Simulation summary

Ba0.5Ca0.5TiO3/SrSn0.5Ge0.5O3 on Ba0.5Ca0.5TiO3(001) by a dielectric-dependent hybrid+SOC (remark: this method failed a lab check: barrier for electrons) → conduction band offset (SrSn0.5Ge0.5O3 relative to Ba0.5Ca0.5TiO3) -0.295 eV
PbHfO3/Sr0.5Ca0.5HfO3 heterojunction on a (001) PbHfO3 substrate by a dielectric-dependent hybrid+SOC (remark: this method failed a lab check: barrier for electrons) → conduction band offset (Sr0.5Ca0.5HfO3 relative to PbHfO3) 1.775 eV
Si0.96875Sn0.03125/Ge heterojunction on a (001) Ge substrate by HSE06+SOC → conduction band offset (Ge relative to Si0.96875Sn0.03125) 0.697 eV, valence band offset (Si0.96875Sn0.03125 relative to Ge) -0.481 eV, theoretical energy gap of Si0.96875Sn0.03125 0.500 eV, theoretical energy gap of Ge 0.716 eV
Zn0.0625Cd0.9375Se/AlSb heterojunction on a (110) GaSb substrate by HSE06+SOC (remark: this method failed a lab check: barrier for electrons) → conduction band offset (AlSb relative to Zn0.0625Cd0.9375Se) 1.278 eV
GaN/In0.0625Al0.9375N heterojunction on a (0001) Al0.4375Ga0.5625N substrate by HSE06+SOC → conduction band offset (In0.0625Al0.9375N relative to GaN) 0.957 eV, theoretical energy gap of GaN 3.282 eV, theoretical energy gap of In0.0625Al0.9375N 4.910 eV
Al0.5625Ga0.4375P/AlAs0.125P0.875 on AlAs0.125P0.875(001) by HSE06+SOC → conduction band offset (AlAs0.125P0.875 relative to Al0.5625Ga0.4375P) -0.189 eV, valence band offset (Al0.5625Ga0.4375P relative to AlAs0.125P0.875) 0.197 eV, theoretical energy gap of Al0.5625Ga0.4375P 2.161 eV, theoretical energy gap of AlAs0.125P0.875 2.169 eV
AgNbO3/La0.5Bi0.5ScO3 heterojunction on a (001) AgNbO3 substrate by a dielectric-dependent hybrid+SOC (remark: this method failed a lab check: barrier for electrons) → conduction band offset (La0.5Bi0.5ScO3 relative to AgNbO3) 1.621 eV
ZnSe/MgS heterojunction on a (001) ZnSe substrate by HSE06+SOC → conduction band offset (MgS relative to ZnSe) 0.579 eV, valence band offset (ZnSe relative to MgS) 1.637 eV, theoretical energy gap of ZnSe 2.323 eV, theoretical energy gap of MgS 4.539 eV